SevenNet-l3i5 (machine-learned potential) run on ordered GaP0.2As0.8 (space group I-4m2), (100) facet, film thickness 4.0 Å finished: surface energy γ = 0.48 J/m^2
r2SCAN+SOC run on nickel indium bismuth antimonide Ni6In2BiSb (space group P-6m2), neutral missing In atom, 30-atom supercell finished: density of states within about 0.4 eV of the Fermi energy = 0.699 states/eV per atom